Simulation summary

According to HSE, a nickel-for-carbon substitution (Ni$_\text{C}$) in beta-CSi (neutral) (remark: from a small supercell, whose images affect the defect strongly) has a Ni–Si interatomic distance (2 closest Si neighbours) of 2.05 Å, a harmonic nickel–silicon stretch constant for the 2 closest silicon atoms of 16.9 eV/Å², a distance from Ni to each of its 3rd to 4th closest Si neighbors of 2.12 Å and a radial force constant per pair for the 3rd to 4th shortest Ni–Si distances of 11.7 eV/Å².
According to r²SCAN, nickel in an interstitial position (Ni$_\text{i}$) in zinc-blende GeSi (ordered model, neutral) has a Ni–Si interatomic distance (3 closest Si neighbours) of 2.30 Å and a Ni–Ge interatomic distance (3 closest Ge neighbours) of 2.43 Å.